Computed values

| crystal | space group | system | functional | result | experiment |
|---|---|---|---|---|---|
| wurtzite cadmium(II) sulfide | - | under uniaxial strain of +2% in the [0001] direction | DD-r2SCANH | theoretical energy band gap 2.48 eV | unstrained CdS (greenockite, P63mc): band gap 2.4 eV |
| HgMgTe₂ | P4̄m2, no. 115 | - | LDA | V/N 33.0 Å³/atom | - |